Calculated properties

Y-Rh-Bi compound YRhBi2 [C2/m, No. 12] by GGA-PBEsol -> bulk modulus 73 GPa
Li2PbF6 [P-31m] by GGA-PBEsol -> bulk modulus 56 GPa
Sn6AsTe3S2 [C2/m] by GGA-PBEsol -> bulk modulus 55 GPa
BaCaCu2Si2 [P-3m1] by SevenNet-l3i5 (machine-learned potential) -> bulk modulus 62 GPa
Lu3Sc3Se4S4 [P-1, No. 2] by MACE-MPA-0 (machine-learned potential) -> bulk modulus 51 GPa
SrCaRhAgN [Pmmm, No. 47] by GGA-PBEsol -> bulk modulus 76 GPa
Co4Pd8NiPt3 [R3m] by EAM (force field) -> bulk modulus 213 GPa
Te2O3ClF [P1, No. 1] by SevenNet-0+D3(BJ) (machine-learned potential) -> bulk modulus 24 GPa
Al5P3AsSb [R3m, No. 160] by MACE-MPA-0 (machine-learned potential) -> bulk modulus 82 GPa
Cu2Al2SeTe3 [C2, No. 5] by GAM -> bulk modulus 40 GPa
HfNbCSn [P6_3mc, No. 186] by GGA-PBEsol -> bulk modulus 164 GPa
Cs2MgCdSbAs [I2_12_12_1, No. 24] by r²SCAN -> bulk modulus 20 GPa
La2OS2 [Cmc2_1, No. 36] by GGA-PBEsol -> bulk modulus 81 GPa
Ta-Mo-Co compound Ta2MoCo [P4/mmm, No. 123] by MACE-MPA-0 (machine-learned potential) -> bulk modulus 203 GPa
Cs2YbCl4 (cesium ytterbium chloride) [I4/mmm, No. 139] by GGA-PBEsol -> bulk modulus 22 GPa
B5N4P [I-4m2, No. 119] by PET-OMAD-S (machine-learned potential) -> bulk modulus 302 GPa
Hg4STe3 [P-4m2, No. 115] by PET-OMat-S (machine-learned potential) -> bulk modulus 35 GPa
Sr5PbTe6 (strontium lead telluride) [P-31m, No. 162] by SevenNet-l3i5 (machine-learned potential) -> bulk modulus 30 GPa
ZrTa7C4 (zirconium tantalum carbide) [P3m1, No. 156] by GGA-PBEsol -> bulk modulus 249 GPa
Y-Zr-Zn compound Y2ZrZn3 [P-3m1, No. 164] by PET-OMAD-S (machine-learned potential) -> bulk modulus 73 GPa
Zr2RuPtGe2 (zirconium ruthenium platinum germanide) [Pmc2_1, No. 26] by PET-OMat-S (machine-learned potential) -> bulk modulus 164 GPa
Ti4MoC5 (titanium molybdenum carbide) [R-3m, No. 166] by HSE -> bulk modulus 298 GPa
CuFeCoSnGe [Pmma, No. 51] by GGA-PBEsol -> bulk modulus 156 GPa
Ca2PdPtAu2Al4 [Amm2, No. 38] by PET-MAD-S 1.6 (machine-learned potential) -> bulk modulus 89 GPa
Cu2In2Te3S [C2, No. 5] by PET-OMat-S (machine-learned potential) -> bulk modulus 47 GPa
CaInGe [P63/mmc] by rev-vdW-DF2 -> bulk modulus 42 GPa
Ag-Cu-Zn compound AgCu5Zn4 [P4/mmm, No. 123] by SevenNet-0 (machine-learned potential) -> bulk modulus 110 GPa
Ti-W-Cu compound Ti3WCu2 [P4/mmm, No. 123] by GGA-PBEsol -> bulk modulus 156 GPa
Co-Cu compound Co5Cu [Pmn2_1, No. 31] by PET-OMat-S (machine-learned potential) -> bulk modulus 179 GPa
ScMnRh2 [Fm-3m] by SevenNet-l3i5 (machine-learned potential) -> bulk modulus 147 GPa
RhPd3As8 (rhodium palladium arsenide) [R-3, No. 148] by GGA-PBEsol -> bulk modulus 135 GPa
Nb-Co-Ni compound Nb2CoNi3 [P6_3/mmc, No. 194] by GGA-PBEsol -> bulk modulus 234 GPa